Simulation summary

Within rev-vdW-DF2, the reaction CuO(iPr-amd)* → Cu(iPr-amd)* + O* on Cu(111) (iPr-amd: N,N'-diisopropylacetamidinate) (remark: this method missed its lab check; the saddle has no imaginary mode on a rigid slab) is found to have a barrier height from the adsorbed reactant to the transition state of 0.74 eV.
the surface reaction Al(N(CH3)2)Cl2(ads) → Al(N(CH3)2)Cl(ads) + Cl(ads) on aluminum-terminated Al3Ta(110) was studied in r2SCAN+rVV10//rev-vdW-DF2 (remark: the same calculation in rev-vdW-DF2 missed its lab check; the top lies below the separated reactants or products), where its barrier height from the adsorbed reactant to the transition state equals 0.53 eV and its saddle-point energy with respect to the gaseous reactant equals -2.38 eV.
Within r2SCAN+rVV10//rev-vdW-DF2, the reaction Ti(CH3)2(Cp)* → Ti(CH3)(Cp)* + CH3* on Si-terminated C49-TiSi2(021) (axes a < c < b) (remark: the same calculation in rev-vdW-DF2 missed its lab check) is found to have a barrier height from the adsorbed reactant to the transition state of 0.73 eV.
Within RPBE//rev-vdW-DF2, decomposition of adsorbed SiH(CH3)3 to adsorbed SiH(CH3)2 and adsorbed CH3 on Ru(0001) with 11.8 preadsorbed Si atoms per nm² (supercell area of 1.02 nm²) (remark: the surface itself rearranges; the layer rearranges into a lower form than its reference; the barrier may be too high, as the path starts above the reactants' lowest state; counts from the reactant's rearranged layer; the top may be too high, as its layer is in a higher form than the reactant's; the reactant is unbound in this method, so this means little) is found to have a barrier height from the adsorbed reactant to the transition state of 1.63 eV.
Within rev-vdW-DF2, the dissociation of adsorbed CH3CH(CH3)CH3 into adsorbed CH3CH(CH2)CH3 and H on the Al/Sc-terminated Al3Sc(111) surface (remark: this method missed its lab check) is found to have a barrier height from the adsorbed reactant to the transition state of 1.30 eV and a saddle-point energy with respect to the gaseous reactant of 0.86 eV.
the reaction Al(CH3)3I(a) → Al(CH3)3(a) + I(a) on Al-terminated γ-TiAl(110) was studied in RPBE//rev-vdW-DF2 (remark: only an estimate, as no saddle converged), where its barrier height from the adsorbed reactant to the transition state equals 0.22 eV.
the reaction CH3CH2C* → CH3CHC* + H* on Co/Si-terminated CoSi(100) was studied in RPBE//rev-vdW-DF2, where its barrier height from the adsorbed reactant to the transition state equals 0.73 eV.
the reaction Al(acac)* → Al* + acac* on Al/Ir-terminated IrAl(110) (acac: acetylacetonate) was studied in optB88-vdW//rev-vdW-DF2 (remark: the same calculation in rev-vdW-DF2 missed its lab check), where its barrier height from the adsorbed reactant to the transition state equals 2.50 eV.
the decomposition IrF3* → IrF2* + F* over Si-terminated IrSi(011), indexed with b < a < c was studied in optB88-vdW//rev-vdW-DF2 (remark: the same calculation in rev-vdW-DF2 missed its lab check; further bonds break past the saddle), where its barrier height from the adsorbed reactant to the transition state equals 0.12 eV.
Within RPBE//rev-vdW-DF2, the reaction Hacac* → acac* + H* on Ru/Si-terminated CsCl-type RuSi(110) (Hacac: acetylacetone (enol), acac: acetylacetonate) (remark: the reactant is unbound in this method, so this means little) is found to have a barrier height from the adsorbed reactant to the transition state of 0.55 eV.
Within RPBE//rev-vdW-DF2, the loss of one H atom from adsorbed CH3NCH2 to the Rh(111) surface, leaving CH3NCH* and H* is found to have a barrier height from the adsorbed reactant to the transition state of 0.46 eV and a saddle-point energy with respect to the gaseous reactant of -0.19 eV.
the loss of one Cl atom from adsorbed CH3Cl to the Mo(110) surface, leaving CH3* and Cl* was studied in r2SCAN+rVV10//rev-vdW-DF2 (remark: the same calculation in rev-vdW-DF2 missed its lab check), where its barrier height from the adsorbed reactant to the transition state equals 0.16 eV and its saddle-point energy with respect to the gaseous reactant equals -0.65 eV.
Within RPBE//rev-vdW-DF2, the reaction CH3NH* → CH3N* + H* on Si-terminated TiSi(210) (axes b < c < a) is found to have a barrier height from the adsorbed reactant to the transition state of 0.97 eV.
the reaction Ni(Me-amd)* → Ni(CH3NC(CH3)NCH2)* + H* on Ni-terminated δ-Ni2Si(100) (axes b < a < c) (Me-amd: N,N'-dimethylacetamidinate) was studied in RPBE//rev-vdW-DF2 (remark: the barrier may be too low, as DFT didn't follow the whole path), where its barrier height from the adsorbed reactant to the transition state equals 0.88 eV.
the loss of one H atom from adsorbed HCOOH to the W(110) surface, leaving HCOO* and H* was studied in r2SCAN+rVV10//rev-vdW-DF2 (remark: the same calculation in rev-vdW-DF2 missed its lab check), where its barrier height from the adsorbed reactant to the transition state equals 0.67 eV and its saddle-point energy with respect to the gaseous reactant equals -1.44 eV.
the decomposition step of surface-bound cyclic CCH2CH2CCHCH2CH2CH to cyclic CCCH2CH2CCHCH2CH2 plus adsorbed H on Ir(211) was studied in r2SCAN+rVV10//rev-vdW-DF2 (remark: the same calculation in rev-vdW-DF2 missed its lab check; the top lies below the separated reactants or products), where its barrier height from the adsorbed reactant to the transition state equals -0.09 eV.